According to r2SCAN, fcc rhodium has a lattice constant a of 3.804 angstrom, a mass per unit volume of 12.41 g cm⁻³, a mean distance to the closest neighbouring atom of 2.690 angstrom and a minimum atomic pair distance r_min of 2.690 angstrom. In experiments on Rh (Fm-3m), a = 3.79 Å (fcc) and the density is 12.41 g/cm³ (wrought metal).
At the PBE level, Sn₃PtTe₈ (P3̄m1, trigonal) shows a lattice constant a of 4.216 angstrom, a unit-cell parameter c of 23.54 angstrom, a mass per unit volume of 7.204 g cm⁻³, a mean distance to the closest neighbouring atom of 2.961 angstrom and a minimum atomic pair distance r_min of 2.756 angstrom.
At the rev-vdW-DF2 level, Bi substituting for W in WMoSeTe3 (P3m1) (1 in 4) shows a lattice constant a of 3.491 angstrom, a unit-cell parameter c of 14.44 angstrom, a ⟨dNN⟩ (dopant site, 6-fold coordination) of 3.084 angstrom and a ΔV/V (per-atom volumes) of 5.323 %.
According to PBE+D3(BJ), TaVS5 (Pmm2) has a lattice constant a of 4.222 angstrom, a lattice parameter b of 4.708 angstrom, a unit-cell parameter c of 8.401 angstrom, a mass per unit volume of 3.900 g cm⁻³, a mean distance to the closest neighbouring atom of 2.237 angstrom and a mean interlayer distance of 8.401 angstrom.
At the PBEsol level, Cd substituting for Sb in GeSb2Te4 (R-3m) (1 in 8) shows a lattice constant a of 4.195 angstrom, a unit-cell parameter c of 39.49 angstrom, a ⟨dNN⟩ (dopant site, 6-fold coordination) of 2.993 angstrom and a ΔV/V (per-atom volumes) of -0.644 %.
According to PBEsol, cristobalite-type germanium dioxide (P4₁2₁2, tetragonal) has a lattice constant a of 4.980 angstrom, a unit-cell parameter c of 7.185 angstrom, a mass per unit volume of 3.900 g cm⁻³, a mean distance to the closest neighbouring atom of 1.753 angstrom and a minimum atomic pair distance r_min of 1.753 angstrom. In the lab, it shows a = 4.99, c = 7.06 Å (α-cristobalite type). In the lab, GeO2 (α, tetragonal, P42/mnm) shows a density of 6.239 g/cm³ (293 K).
According to PBE, stishovite (silica) (P4₂/mnm, tetragonal) has a lattice constant a of 4.249 angstrom and a unit-cell parameter c of 2.704 angstrom. Measurements on SiO2 (P42/mnm) find a = 4.18, c = 2.66 Å (stishovite, 298 K).
According to PBE+D3(BJ), Ga substituting for Sn in SnPtS2Se2 (Pm) (1 in 4) has a lattice constant a of 5.174 angstrom, a lattice parameter b of 3.718 angstrom, a unit-cell parameter c of 6.392 angstrom, a ⟨dNN⟩ (dopant site, 6-fold coordination) of 2.545 angstrom and a ΔV/V (per-atom volumes) of -3.970 %.
At the PBE level, TaWO₄ (Cmmm, orthorhombic) shows a lattice constant a of 7.064 angstrom, a lattice parameter b of 7.103 angstrom, a unit-cell parameter c of 2.788 angstrom, a mass per unit volume of 10.18 g cm⁻³, a mean distance to the closest neighbouring atom of 2.010 angstrom and a minimum atomic pair distance r_min of 1.990 angstrom.
At the PBEsol level, zinc at the gallium position (ZnGa) (site 1 of 2) in InGa₂As₃ (P2₁, monoclinic) (substituted fraction x = 1/8) shows a lattice constant a of 4.065 angstrom, a lattice parameter b of 6.755 angstrom, a unit-cell parameter c of 10.87 angstrom, a ⟨dNN⟩ (dopant site, 4-fold coordination) of 2.433 angstrom and a ΔV/V (per-atom volumes) of -0.889 %.
According to r2SCAN, tin at the hafnium position (SnHf) (4-fold site) in Hf₄CN₂ (I4̄m2, tetragonal) (substituted fraction x = 1/20) has a lattice constant a of 4.557 angstrom, a unit-cell parameter c of 9.232 angstrom, a ⟨dNN⟩ (dopant site, 4-fold coordination) of 2.461 angstrom and a ΔV/V (per-atom volumes) of 1.000 %.
According to r2SCAN, tantalum at the tungsten position (TaW) in ω-tungsten diboride (x_Ta = 8.33%) has a lattice constant a of 3.016 angstrom, a unit-cell parameter c of 14.01 angstrom, a ⟨dNN⟩ (dopant site, 10-fold coordination) of 2.360 angstrom and a ΔV/V (per-atom volumes) of 0.498 %.